Compound & Space group & System & Functional & Result \\
\hline
Ta$_{6}$Te & C2/c, #15 & - & HISS & calculated band gap 0.00 eV \\
Au$_{2}$Al$_{3}$ & P$\bar{3}$m1, #164 & - & WC & DOS within ~0.2 eV of E$_{F}$ 0.280 states/eV per atom \\
Hf$_{3}$PtS$_{6}$Se$_{2}$ & C2/m, #12 & - & rev-vdW-DF2 & average volume per atom 21.7 Å3/atom \\
ordered CGe$_{0.5}$Si$_{0.5}$ & R3m, #160 & -3% (0001) biaxial strain & GFN1-xTB (tight binding) & calculated band gap 0.00 eV \\
Lu6PtIn2 & P-62m & - & r²SCAN & ρ 10.49 g cm⁻³; average nearest-neighbor distance 3.049 Å; lattice parameter a 8.473 Å; c 3.755 Å; average nearest-neighbor distance at the 6-coordinate Pt site 2.826 Å \\
PtCoO2 & R-3m & - & PBEsol & enthalpy of formation -0.94 eV atom⁻¹ \\
ordered Ba$_{0.25}$Ca$_{0.75}$S & Cmmm, #65 & - & PBEsol & calculated band gap 1.99 eV \\
La$_{2}$Au$_{6}$Al & P$\bar{3}$m1, #164 & uniaxially strained by -0.8% along [0001] & LDA & DOS within ~0.2 eV of E$_{F}$ 0.430 states/eV per atom \\
TiPt$_{3}$S$_{3}$Te$_{4}$Se & Cm, #8 & +2.4% (100) biaxial strain & r2SCAN+D3(BJ) & lattice parameter a 22.87 Å; b-axis length 3.834 Å; c 6.472 Å; ρ 7.867 g cm⁻³; average nearest-neighbor distance 2.512 Å; shortest S nearest-neighbour distance 2.374 Å \\
TlRuCrO6 & P312 & - & r²SCAN & average volume per atom 11.7 Å3/atom \\
SrCaIrPtSn$_{4}$ & Amm2, #38 & +1% (001) biaxial strain & HISS & average volume per atom 23.5 Å3/atom \\
KB$_{2}$BiO$_{6}$ & R$\bar{3}$, #148 & - & HSE06+BSE & ground-state direct-exciton binding energy 1.466 eV; energy of the first bright exciton 2.705 eV \\
MgSbTe$_{2}$Br & C2/m, #12 & lattice parameters set to MgSbTe$_{2}$I values & PET-OMAD-S (machine-learned potential) & B$_{0}$ 16 GPa \\
A15 Nb$_{3}$Sb & - & - & r²SCAN & enthalpy of formation -0.36 eV atom⁻¹ \\
ZrNb$_{2}$SiC$_{4}$ & P3m1, #156 & - & MACE-MPA-0 (machine-learned potential) & shear modulus (VRH average) 39.95 GPa; VRH-averaged elastic modulus E 110.6 GPa; C$_{11}$ 216.5 GPa; C$_{12}$ 120.6 GPa; C$_{13}$ 138.8 GPa; C$_{33}$ 209.1 GPa \\
Mg6SnAl & P4/mmm & on the lattice of Mg6GaAl & PBEsol & DOS within ~0.2 eV of E$_{F}$ 0.413 states/eV per atom; shear modulus (VRH average) 26.76 GPa; VRH-averaged elastic modulus E 69.32 GPa; C$_{11}$ 92.14 GPa; C$_{12}$ 37.73 GPa; C$_{13}$ 38.24 GPa \\